monoclinic Ca4SiN4 [P2_1/c], Si monovacancy (V_Si) | r²SCAN with HSE06 band edges | free-to-bound emission linewidth at room temperature (hole capture in charge state +1) 0.46 eV